Simulation summary

MgMnNi4Au2N2 (space group I4/mmm), -3% biaxial strain in the (100) plane by HSE03 (remark: not the ground state; doubtful) => volume 11.7 Å³ per atom
CaAuLi (space group Imm2), at 4.5 GPa by r2SCAN => volume 20.0 Å³ per atom
AlGa3Te6 (space group P1) by r2SCAN (remark: doubtful) => static permittivity 11.4
Sc2AlN (space group P63/mmc) by HSE12s => elastic constant C33 253.3 GPa, elastic constant C44 87.13 GPa, Poisson's ratio (Hill average) 0.196, longitudinal speed of sound in a polycrystal 8.411 km/s, transverse speed of sound in a polycrystal 5.172 km/s, elastic Debye temperature 674.0 K
BaCa2Mg (space group Fm-3m) by r2SCAN => lattice constant a 8.528 Å, density 2.590 g/cm³, mean distance to the nearest neighbour 3.693 Å
AcAgOSe (space group P4/nmm) by r2SCAN => volume 21.4 Å³ per atom
HfIrCu (space group Cmcm) by PET-OMAD-S (machine-learned potential) => volume 15.8 Å³ per atom
Sc2TiAlO (space group P4/mmm) by SevenNet-0 (machine-learned potential) (remark: doubtful: it relaxed to a cell whose proportions differ from the given one's by over 8%) => energy of formation -1.45 eV per atom
CdHg3ZnTe5 (space group Imm2), at 2 GPa by Stillinger-Weber (force field) => lowest optical phonon at the zone centre (negative if imaginary) 30.57 cm⁻¹
SO2 (space group P212121), +4.5% shear strain between [001] and [010] by HSE06+D3 => calculated band gap 4.49 eV
CuSnBi (space group F-43m), at 3 GPa by HSE06 => volume 23.5 Å³ per atom
SrZrN2 (space group P4/nmm), on the lattice of SrTiN2 by HSEsol => calculated smallest direct gap 1.981 eV
TaMo4 (space group R-3m) by EAM (force field) => volume 16.0 Å³ per atom
InPb (space group P4/mmm) by AM05 => volume 28.4 Å³ per atom
L12 FePd3 (space group Pm-3m), +1.5% biaxial strain in the (110) plane by MEAM (force field) => lowest optical phonon at the zone centre (negative if imaginary) 113.7 cm⁻¹
Sc2AuGa3 (space group P3m1) by PBEsol => resistivity times mean free path, ρλ (in the basal plane) 27.83 10⁻¹⁶ Ω m², resistivity times mean free path, ρλ (along c) 70.94 10⁻¹⁶ Ω m², Poisson's ratio (Hill average) 0.255, longitudinal speed of sound in a polycrystal 4.753 km/s, transverse speed of sound in a polycrystal 2.726 km/s, elastic Debye temperature 345.0 K
CaZnGa3 (space group I-4m2) by LDA => calculated band gap 0.00 eV
Nb6WAl (space group Cmmm) by PBEsol => lowest optical phonon at the zone centre (negative if imaginary) 121.2 cm⁻¹, electron-phonon coupling constant λ 0.475, electrons' mean free path at 300 K 4.482 nm
AgSbSn2 (space group P4/mmm) by r2SCAN+SOC => volume 24.5 Å³ per atom
IrPt3Rh4 (space group R-3m) by PBEsol => energy of formation 0.01 eV per atom
WMo3SSe7 (space group P3m1), at 6 GPa by SCAN => calculated smallest direct gap 1.084 eV
Ga3AlSbP2N (space group Pmm2) by WC => energy of formation -0.35 eV per atom
AlIn3Sn2S2 (space group C2) by PBEsol => density of states within about 0.2 eV of the Fermi level 0.060 states/eV per atom
SrGaN (space group P4/nmm), -1% uniaxial strain along [100] by rev-vdW-DF2 => volume 18.6 Å³ per atom